- reaction of F⁻ with the Si(SiH3)3–Cl cluster model of halogen-etched Si that breaks the Si–Cl bond in water, no further explicit waters, etchant at 1 mol/L, direct path with no adduct: ωB97M-V/SMD//B3LYP-D4 (remark: this method missed its lab check; with so few waters the separated reactants lie too high, so the etchant seems too reactive) Gibbs energy of the reactant complex relative to the separated reactants (25 °C) 16.4 kJ/mol, Gibbs energy of the product complex relative to the separated reactants (25 °C) -107.4 kJ/mol
- aqueous oxidation of the Si-H bond of SiH(SiH3)2-H (a cluster model of silicon) by H2O2 with F⁻, microsolvated by 3 additional waters, 1 M etchant with its components preassociated, oxidation via a stepwise route: ωB97M-V/C-PCM//B3LYP-D4 (remark: this method missed its lab check) Gibbs energy of the reactant complex relative to the separated reactants (25 °C) 31.9 kJ/mol, Gibbs energy of the first transition state relative to the separated reactants (Si-F forms, 25 °C) 58.9 kJ/mol, Gibbs energy of the intermediate relative to the separated reactants (adduct, 25 °C) 49.3 kJ/mol, Gibbs energy of the second transition state relative to the separated reactants (H-O forms, Si-H breaks, O-O breaks and H transfer, 25 °C) 127.4 kJ/mol, Gibbs energy of the product complex relative to the separated reactants (25 °C) -380.8 kJ/mol
- F⁻-assisted aqueous reaction Si(NHSiH3)2(OH)-NHSiH3 + H2O (Si–N cleavage, silicon nitride cluster model), with 3 extra explicit water molecules and 1 M etchant, via an associative route: ωB97M-V/SMD//B3LYP-D4 (remark: this method missed its lab check) Gibbs energy of the reactant complex relative to the separated reactants (25 °C) 14.6 kJ/mol, Gibbs energy of the first transition state relative to the separated reactants (Si-O forms and H transfer, 25 °C) 87.9 kJ/mol, Gibbs energy of the first intermediate relative to the separated reactants (adduct, 25 °C) 74.9 kJ/mol, Gibbs energy of the second transition state relative to the separated reactants (2 H transfers, 25 °C) 90.1 kJ/mol, Gibbs energy of the second intermediate relative to the separated reactants (adduct, 25 °C) 43.6 kJ/mol, Gibbs energy of the third transition state relative to the separated reactants (Si-N breaks, 25 °C) 43.6 kJ/mol
- aqueous cleavage of the Si-C bond of Si(OH)3-CH2NH2 (a cluster model of a low-k film, as made or after a plasma) by HF, with 3 extra explicit water molecules and 1 M etchant, via an associative route: PBE0-D3(BJ)/SMD//B3LYP-D4 (remark: this method missed its lab check) Gibbs energy of the reactant complex relative to the separated reactants (25 °C) -41.0 kJ/mol, Gibbs energy of the first transition state relative to the separated reactants (Si-F forms, 25 °C) -5.7 kJ/mol, Gibbs energy of the intermediate relative to the separated reactants (adduct, 25 °C) -24.1 kJ/mol, Gibbs energy of the second transition state relative to the separated reactants (Si-C breaks and H transfer, 25 °C) 77.6 kJ/mol, Gibbs energy of the product complex relative to the separated reactants (25 °C) -129.0 kJ/mol
- Si–O bond-breaking reaction of water with Si(OH)F2-OSiH3 (a cluster mimicking SiO2) promoted by aqueous ethane-1,2-diamine, with 3 extra explicit water molecules and 1 M etchant, via an associative route: r2SCAN-D4/SMD//B3LYP-D4 (remark: this method missed its lab check) Gibbs energy of the reactant complex relative to the separated reactants (25 °C) -21.8 kJ/mol, Gibbs energy of the first transition state relative to the separated reactants (Si-O forms and H transfer, 25 °C) 2.6 kJ/mol, Gibbs energy of the intermediate relative to the separated reactants (adduct, 25 °C) -18.3 kJ/mol, Gibbs energy of the second transition state relative to the separated reactants (Si-O breaks, 25 °C) 3.4 kJ/mol, Gibbs energy of the product complex relative to the separated reactants (25 °C) -34.0 kJ/mol
- the aqueous cleavage of the Si-N bond of Si(OSiH3)2(OH)-NHSiH3 (a cluster model of silicon oxynitride) by HF with H3O⁺, 3 further explicit waters, etchant at 1 mol/L, its parts already together, associative path: PBE0-D3(BJ)/SMD//B3LYP-D4 (remark: this method missed its lab check) Gibbs energy of the reactant complex relative to the separated reactants (25 °C) 15.2 kJ/mol, Gibbs energy of the first transition state relative to the separated reactants (Si-F forms and H transfer, 25 °C) 35.0 kJ/mol, Gibbs energy of the intermediate relative to the separated reactants (adduct, 25 °C) -8.7 kJ/mol, Gibbs energy of the second transition state relative to the separated reactants (Si-N breaks, 25 °C) 11.4 kJ/mol, Gibbs energy of the product complex relative to the separated reactants (25 °C) -54.6 kJ/mol
- cleavage of the Zn–O bond of the Zn(OH)(H2O)2–OZn(OH)(H2O)2 cluster by H3PO4 in aqueous solution (model of In, Ga, Zn or Sn oxide, e.g. IGZO or ITO), 3 added explicit waters, c(etchant) = 1 mol/L, via initial addition of the new group to the metal: r2SCAN-D4/SMD//B3LYP-D4 (remark: this method missed its lab check; includes the metal's uptake of water; the metal may hold too few waters; forms with a further bridge, which can be much lower, were left out) Gibbs energy of the reactant complex relative to the separated reactants (25 °C) -63.3 kJ/mol, Gibbs energy of the intermediate relative to the separated reactants (with the bond whole and a new group other than water on the metal, 25 °C) -87.6 kJ/mol, Gibbs energy of the second transition state relative to the separated reactants (Zn-O breaks, 25 °C) -61.5 kJ/mol, Gibbs energy of the product complex relative to the separated reactants (25 °C) -79.7 kJ/mol
- aqueous cleavage of the Si-O bond of Si(OH)2-O in the ring Si(OH)2O(Si(OH)2O) (a cluster model of strained SiO2) by HF with H3O⁺, 3 additional explicit water molecules, 1 M preassociated etchant, associative pathway: r2SCAN-D4/SMD//B3LYP-D4 (remark: this method missed its lab check) Gibbs energy of the reactant complex relative to the separated reactants (25 °C) 19.5 kJ/mol, Gibbs energy of the first transition state relative to the separated reactants (Si-F forms and 2 H transfers, 25 °C) 28.7 kJ/mol, Gibbs energy of the first intermediate relative to the separated reactants (adduct, 25 °C) -11.7 kJ/mol, Gibbs energy of the second intermediate relative to the separated reactants (adduct, 25 °C) -9.2 kJ/mol, Gibbs energy of the product complex relative to the separated reactants (25 °C) -89.5 kJ/mol
- breaking of the Hf-O bond in a cluster model of HfO2, Hf(OH)3-OHf(OH)3, by aqueous H2O2 along a pathway that preserves the latter's O-O bond, 3 added explicit waters, c(etchant) = 1 mol/L, via initial addition of the new group to the metal: ωB97M-V/SMD//B3LYP-D4 (remark: this method missed its lab check; includes the metal's uptake of water; the metal may hold too few waters; forms with a further bridge, which can be much lower, were left out) Gibbs energy of the reactant complex relative to the separated reactants (25 °C) -54.1 kJ/mol, Gibbs energy of the first transition state relative to the separated reactants (Hf-O forms, 25 °C) -41.6 kJ/mol, Gibbs energy of the first intermediate relative to the separated reactants (with the bond whole and a new group other than water on the metal, 25 °C) -75.7 kJ/mol, Gibbs energy of the second transition state relative to the separated reactants (H transfer, 25 °C) -75.4 kJ/mol, Gibbs energy of the second intermediate relative to the separated reactants (with the bond whole and a new group other than water on the metal, 25 °C) -85.9 kJ/mol, Gibbs energy of the third transition state relative to the separated reactants (Hf-O forms and 2 H transfers, 25 °C) -59.7 kJ/mol
- the aqueous cleavage of the Ti-N bond of Ti(NH2)3-NHTi(NH2)3 (a cluster model of a nitrogen-rich nitride of Ti) by H2O2 (keeping its O-O bond), 3 further explicit waters, etchant at 1 mol/L, a path on which the metal first binds the new group: ωB97M-V/SMD//B3LYP-D4 (remark: this method missed its lab check; includes the metal's uptake of water; the metal may hold too few waters; forms with a further bridge, which can be much lower, were left out) Gibbs energy of the reactant complex relative to the separated reactants (25 °C) -348.9 kJ/mol, Gibbs energy of the first intermediate relative to the separated reactants (with the bond whole and a new group other than water on the metal, 25 °C) -375.2 kJ/mol, Gibbs energy of the second transition state relative to the separated reactants (H transfer, 25 °C) -368.8 kJ/mol, Gibbs energy of the second intermediate relative to the separated reactants (with the bond whole and a new group other than water on the metal, 25 °C) -402.0 kJ/mol, Gibbs energy of the third transition state relative to the separated reactants (Ti-N breaks, 25 °C) -365.7 kJ/mol, Gibbs energy of the product complex relative to the separated reactants (25 °C) -459.6 kJ/mol
- Si-N bond breaking by OH⁻(aq) in SiBN modeled as a Si(NH2)3-NHBH2 cluster, with 3 extra explicit water molecules and 1 M etchant, via an associative route: r2SCAN-D4/SMD//B3LYP-D4 (remark: this method missed its lab check) Gibbs energy of the reactant complex relative to the separated reactants (25 °C) 23.3 kJ/mol, Gibbs energy of the first transition state relative to the separated reactants (Si-O forms and H transfer, 25 °C) 60.8 kJ/mol, Gibbs energy of the intermediate relative to the separated reactants (adduct, 25 °C) 24.5 kJ/mol, Gibbs energy of the second transition state relative to the separated reactants (Si-N breaks and H transfer, 25 °C) 62.4 kJ/mol, Gibbs energy of the product complex relative to the separated reactants (25 °C) -43.3 kJ/mol
- the aqueous cleavage of the Ge-Si bond of GeH2(SiH3)-SiH3 (a cluster model of SiGe) by water (helped by F⁻), 3 further explicit waters, etchant at 1 mol/L, direct path with no adduct: r2SCAN-D4/SMD//B3LYP-D4 (remark: this method missed its lab check) Gibbs energy of the reactant complex relative to the separated reactants (25 °C) 21.6 kJ/mol, Gibbs energy of the intermediate relative to the separated reactants (with the bond broken and a new group on the center, 25 °C) 162.3 kJ/mol, Gibbs energy of the product complex relative to the separated reactants (25 °C) 39.0 kJ/mol
- reaction of H3O⁺(aq) with the SiO2 model cluster Si(OH)3-OSiF3 that hydrolyzes the Si–O bond, with 3 extra explicit water molecules and 1 M etchant, via an associative route: ωB97M-V/C-PCM//B3LYP-D4 (remark: this method missed its lab check; probably too high, as the hydronium must stay beside the bond) Gibbs energy of the reactant complex relative to the separated reactants (25 °C) 35.8 kJ/mol, Gibbs energy of the first transition state relative to the separated reactants (Si-O forms, 25 °C) 69.5 kJ/mol, Gibbs energy of the intermediate relative to the separated reactants (adduct, 25 °C) 71.3 kJ/mol, Gibbs energy of the second transition state relative to the separated reactants (Si-O breaks and H transfer, 25 °C) 84.3 kJ/mol, Gibbs energy of the product complex relative to the separated reactants (25 °C) 52.9 kJ/mol
- the aqueous cleavage of the Si-N bond of Si(NHSiH3)2(OH)-NHSiH3 (a cluster model of silicon nitride) by water (helped by H3PO4), 3 further explicit waters, etchant at 1 mol/L, associative path: r2SCAN-D4/SMD//B3LYP-D4 (remark: this method missed its lab check) Gibbs energy of the reactant complex relative to the separated reactants (25 °C) 28.4 kJ/mol, Gibbs energy of the first transition state relative to the separated reactants (Si-O forms, 25 °C) 45.9 kJ/mol, Gibbs energy of the first intermediate relative to the separated reactants (adduct, 25 °C) 10.6 kJ/mol, Gibbs energy of the second transition state relative to the separated reactants (H transfer, 25 °C) 16.5 kJ/mol, Gibbs energy of the second intermediate relative to the separated reactants (adduct, 25 °C) 8.2 kJ/mol, Gibbs energy of the third transition state relative to the separated reactants (Si-O forms, 25 °C) 54.8 kJ/mol
- hydrolytic Si–Cl bond cleavage by aqueous acid (H3O⁺) in the Si(SiH3)3–Cl cluster model of halogen-etched Si, with 3 extra explicit water molecules and 1 M etchant, via an associative route: PBE0-D3(BJ)/SMD//B3LYP-D4 (remark: this method missed its lab check; probably too high, as the hydronium must stay beside the bond) Gibbs energy of the reactant complex relative to the separated reactants (25 °C) 31.6 kJ/mol, Gibbs energy of the intermediate relative to the separated reactants (adduct, 25 °C) 65.2 kJ/mol, Gibbs energy of the second transition state relative to the separated reactants (Si-Cl breaks and H transfer, 25 °C) 79.7 kJ/mol, Gibbs energy of the product complex relative to the separated reactants (25 °C) 56.0 kJ/mol
- breaking of the Y-O bond in a cluster model of Y2O3, Y(OH)2(H2O)-OY(OH)2(H2O), by aqueous H2O2 along a pathway that preserves the latter's O-O bond, 3 added explicit waters, c(etchant) = 1 mol/L, via initial addition of the new group to the metal: PBE0-D3(BJ)/SMD//B3LYP-D4 (remark: this method missed its lab check; includes the metal's uptake of water; the metal may hold too few waters; forms with a further bridge, which can be much lower, were left out) Gibbs energy of the reactant complex relative to the separated reactants (25 °C) -43.8 kJ/mol, Gibbs energy of the first transition state relative to the separated reactants (Y-O forms, 25 °C) -30.9 kJ/mol, Gibbs energy of the first intermediate relative to the separated reactants (with the bond whole and a new group other than water on the metal, 25 °C) -35.3 kJ/mol, Gibbs energy of the second transition state relative to the separated reactants (2 H transfers, 25 °C) -28.0 kJ/mol, Gibbs energy of the second intermediate relative to the separated reactants (with the bond whole and a new group other than water on the metal, 25 °C) -69.1 kJ/mol, Gibbs energy of the third transition state relative to the separated reactants (Y-O breaks, 25 °C) -25.4 kJ/mol
- aqueous-phase hydrolysis by H2O of the Si–O bond of the SiO_xN_y model cluster Si(NH2)3-OSiH3, pure water, 3 explicit water molecules added, via the associative pathway: ωB97M-V/SMD//B3LYP-D4 (remark: this method missed its lab check) Gibbs energy of the reactant complex relative to the separated reactants (25 °C) 12.6 kJ/mol, Gibbs energy of the first transition state relative to the separated reactants (Si-O forms and H transfer, 25 °C) 72.2 kJ/mol, Gibbs energy of the first intermediate relative to the separated reactants (adduct, 25 °C) 71.4 kJ/mol, Gibbs energy of the second intermediate relative to the separated reactants (adduct, 25 °C) -9.3 kJ/mol, Gibbs energy of the third transition state relative to the separated reactants (H transfer, 25 °C) 16.4 kJ/mol, Gibbs energy of the third intermediate relative to the separated reactants (adduct, 25 °C) -3.2 kJ/mol
- cleavage of the Zn–O bond of the Zn(OH)(H2O)2–OZn(OH)(H2O)2 cluster by HBr in aqueous solution (model of In, Ga, Zn or Sn oxide, e.g. IGZO or ITO), microsolvated by 3 additional H2O, c(preassociated etchant) = 1 mol/L, entering ligand first adds to the metal center: PBE0-D3(BJ)/SMD//B3LYP-D4 (remark: this method missed its lab check; includes the metal's uptake of water; the metal may hold too few waters; forms with a further bridge, which can be much lower, were left out) Gibbs energy of the reactant complex relative to the separated reactants (25 °C) -65.8 kJ/mol, Gibbs energy of the first transition state relative to the separated reactants (Zn-Br forms and Zn-O breaks, 25 °C) -46.1 kJ/mol, Gibbs energy of the intermediate relative to the separated reactants (with the bond whole and a new group other than water on the metal, 25 °C) -92.4 kJ/mol, Gibbs energy of the second transition state relative to the separated reactants (Zn-O forms and Zn-O breaks, 25 °C) -53.2 kJ/mol, Gibbs energy of the product complex relative to the separated reactants (25 °C) -81.9 kJ/mol
- reaction of H3O⁺(aq) with the GeO2 model cluster Ge(OH)3-OGeH3 that hydrolyzes the Ge–O bond, with 3 extra explicit water molecules and 1 M etchant, via an associative route: ωB97M-V/C-PCM//B3LYP-D4 (remark: this method missed its lab check; probably too high, as the hydronium must stay beside the bond) Gibbs energy of the reactant complex relative to the separated reactants (25 °C) 41.4 kJ/mol, Gibbs energy of the first transition state relative to the separated reactants (Ge-O forms and H transfer, 25 °C) 37.3 kJ/mol, Gibbs energy of the intermediate relative to the separated reactants (adduct, 25 °C) 30.6 kJ/mol, Gibbs energy of the second transition state relative to the separated reactants (Ge-O breaks and 2 H transfers, 25 °C) 71.0 kJ/mol, Gibbs energy of the product complex relative to the separated reactants (25 °C) 47.5 kJ/mol
- oxidative attack of the aqueous HO2⁻ ion on the Ge–Si bond of Ge(OSiH3)(SiH3)2-SiH3 (a model cluster for SiGe covered by its native oxide), 1 M etchant, +3 explicit H2O, multi-step oxidation: LC-ωPBE-D3(BJ)/SMD//B3LYP-D4 (remark: this method missed its lab check) Gibbs energy of the reactant complex relative to the separated reactants (25 °C) 16.0 kJ/mol, Gibbs energy of the first intermediate relative to the separated reactants (adduct, 25 °C) 8.9 kJ/mol, Gibbs energy of the second transition state relative to the separated reactants (Si-O forms and Ge-O breaks, 25 °C) 25.4 kJ/mol, Gibbs energy of the second intermediate relative to the separated reactants (with the bond whole, 25 °C) 21.2 kJ/mol, Gibbs energy of the third transition state relative to the separated reactants (Ge-O forms, Ge-Si breaks, O-O breaks and H transfer, 25 °C) 52.9 kJ/mol, Gibbs energy of the product complex relative to the separated reactants (25 °C) -429.6 kJ/mol
- cleavage of the Ge–Si bond by aqueous F⁻ in the Ge(OH)2F-SiH3 cluster model of SiGe, with 3 extra explicit water molecules and 1 M etchant, via an associative route: r2SCAN-D4/SMD//B3LYP-D4 (remark: this method missed its lab check) Gibbs energy of the reactant complex relative to the separated reactants (25 °C) 12.6 kJ/mol, Gibbs energy of the first intermediate relative to the separated reactants (adduct, 25 °C) -1.4 kJ/mol, Gibbs energy of the second transition state relative to the separated reactants (Ge-Si breaks, 25 °C) 145.2 kJ/mol, Gibbs energy of the second intermediate relative to the separated reactants (with the bond broken and a new group on the center, 25 °C) 136.4 kJ/mol, Gibbs energy of the product complex relative to the separated reactants (25 °C) -27.7 kJ/mol
- breaking of the Si-N bond by F⁻(aq) in silicon nitride modeled as the cluster Si(OH)3-NHSiH3, 1 further explicit water, etchant at 1 mol/L, associative path: ωB97M-V/C-PCM//B3LYP-D4 (remark: this method missed its lab check; with so few waters the separated reactants lie too high, so the etchant seems too reactive) Gibbs energy of the reactant complex relative to the separated reactants (25 °C) -17.0 kJ/mol, Gibbs energy of the first transition state relative to the separated reactants (Si-F forms, 25 °C) 3.2 kJ/mol, Gibbs energy of the first intermediate relative to the separated reactants (adduct, 25 °C) -11.9 kJ/mol, Gibbs energy of the second intermediate relative to the separated reactants (adduct, 25 °C) 41.2 kJ/mol, Gibbs energy of the product complex relative to the separated reactants (25 °C) -22.0 kJ/mol
- the aqueous oxidation of the Si-Si bond of SiHF-Si on an edge of a ten-atom cage cut from silicon and capped with H, as on a (100) face (a cluster model of silicon) by peracetic acid, 3 further explicit waters, etchant at 1 mol/L, multistep oxidation: LC-ωPBE-D3(BJ)/SMD//B3LYP-D4 (remark: this method missed its lab check) Gibbs energy of the reactant complex relative to the separated reactants (25 °C) 21.5 kJ/mol, Gibbs energy of the intermediate relative to the separated reactants (adduct, 25 °C) 35.2 kJ/mol, Gibbs energy of the product complex relative to the separated reactants (25 °C) -475.9 kJ/mol
- aqueous cleavage of the Si-O bond of SiF2-O in the ring SiF2O(SiH2O)2 (a cluster model of strained SiO2) by water, pure water, 3 explicit water molecules added, via the associative pathway: ωB97M-V/C-PCM//B3LYP-D4 (remark: this method missed its lab check) Gibbs energy of the reactant complex relative to the separated reactants (25 °C) 18.9 kJ/mol, Gibbs energy of the first transition state relative to the separated reactants (Si-O forms, 25 °C) 38.3 kJ/mol, Gibbs energy of the first intermediate relative to the separated reactants (adduct, 25 °C) 35.2 kJ/mol, Gibbs energy of the second transition state relative to the separated reactants (H transfer, 25 °C) 43.5 kJ/mol, Gibbs energy of the second intermediate relative to the separated reactants (adduct, 25 °C) 44.2 kJ/mol, Gibbs energy of the third transition state relative to the separated reactants (Si-O breaks and H transfer, 25 °C) 45.5 kJ/mol